According to r2SCAN on HSE06 geometries, a defect pair of a substitutional arsenic impurity at the silicon site and a substitutional phosphorus impurity at the silicon site in quartz (silica) (P3221, no. 154) (charge +1, spin 1/2, about C1 symmetry, nucleus: O with 1 Si at 1.65 Å and 1 As at 1.72 Å, 1.72 Å from the atom with the most spin) (remark: this charge is never the stable one; in a test radical the isotropic part was over 25% off the all-electron value) has an a_iso(¹⁷O) of -50.5 MHz and an anisotropic ¹⁷O hyperfine coupling constant b (A∥ = a + 2b) of -9.21 MHz. According to HSE06, a substitutional chromium impurity at the hafnium site in monoclinic hafnium oxide (charge +1, spin 1/2, about C1 symmetry, nucleus: O with 1 Cr at 2.07 Å and 3 Hf at 2.17 to 2.29 Å, 2.07 Å from the atom with the most spin) has an a_iso(¹⁷O) of 1.03 MHz, an anisotropic ¹⁷O hyperfine coupling constant b (A∥ = a + 2b) of 3.90 MHz, a CQ(¹⁷O) of -2.84 MHz, a nuclear quadrupole coupling asymmetry η of 0.31, a spin density integrated over the atom's Voronoi cell of -0.005 electrons and a local p-channel spin population (PAW-sphere projection) of -0.010 electrons. According to PBEsol on HSE06 geometries, a substitutional manganese impurity at the gallium site in InGaZnO4 (IGZO) (P2/m, no. 10) (Ga and Zn ordered in rows, charge 0, spin 2, about Cs symmetry, nucleus: O with 1 Ga at 1.87 Å, 1 Mn at 1.97 Å and 1 Zn at 1.98 Å, 1.97 Å from the atom with the most spin, mean of 2 alike) has an a_iso(¹⁷O) of -7.28 MHz, an anisotropic ¹⁷O hyperfine coupling constant b (A∥ = a + 2b) of -0.59 MHz, a CQ(¹⁷O) of 4.03 MHz and a spin density integrated over the atom's Voronoi cell of 0.083 electrons. According to r2SCAN on HSE06 geometries, a defect pair of a hydrogen interstitial defect and a hydrogen interstitial defect in sapphire (alumina) (charge +1, spin 1/2, about C1 symmetry, nucleus: O with 1 H at 1.76 Å and 4 Al at 1.87 to 2.01 Å, 1.76 Å from the atom with the most spin) (remark: this charge is never the stable one; in a test radical the isotropic part was over 25% off the all-electron value) has an a_iso(¹⁷O) of -60.3 MHz and an anisotropic ¹⁷O hyperfine coupling constant b (A∥ = a + 2b) of -16.8 MHz.